Crystal & Space group & Method & Remark & Result \\
\hline
tetragonal Al$_5$As$_3$P$_2$ & I$\bar{4}$m2 & DFT-LDA & - & calculated smallest direct gap 1.475 eV \\
cubic Fe$_2$Se$_4$Zn & Fd$\bar{3}$m & GGA-PBEsol & not the ground state & density of states within about 0.4 eV of the Fermi level 0.919 states/eV per atom; spin polarisation near the Fermi level -69.68 %; largest spin moment on one atom 0.954 μB \\